Calculated properties

- ZrO2 in the tetragonal P42/nmc phase with 18.8% germanium substitution on the cation sublattice, stress-free, one quasi-random Zr26Ge6O64 cell: r²SCAN (remark: the same calculation in r2SCAN+rVV10 missed its lab check; the tetragonal cell is distorted, and is tetragonal only on average; the atoms moved further after the cell was relaxed, which leaves some stress) mean static dielectric constant at fixed strain 31.6, lowest principal low-frequency permittivity at constant strain, electronic plus ionic 18.4, ε2^S (static, ε1^S ≤ ε2^S ≤ ε3^S, principal values) 34.4, largest principal static relative permittivity ε^S 42.0
- B2 YAu [Pm-3m]: r2SCAN + Boltzmann transport with electron-phonon scattering (remark: this method missed its lab check on Hall coefficients for a constant mean free path; may not be converged) normal Hall coefficient at 295 K (low field, negative for n-type conduction) 0.129 ×10⁻¹⁰ m³/C, phonon-limited μH(295 K) 0.49 cm² V⁻¹ s⁻¹